Q: What does HSEsol give for Sc5Co4Ga [P4/mmm]?
A: The net magnetic moment μ is 0.2 μB per atom.